DFT results

HSE run on missing O atom with 2 H atoms added, near the boundary of monoclinic HfO2(001) on amorphous SiO2, 6.2 Å into the a-SiO2 from interface 1 (remark: one site in one model; a metastable level; its depth differs with its charge; this method missed its lab check) finished: Fermi level above the monoclinic HfO2 VBM at which charge states +2 and +1 have equal formation energy = 3.92 eV, Fermi level above the monoclinic HfO2 VBM at which charge states +1 and 0 have equal formation energy = 0.50 eV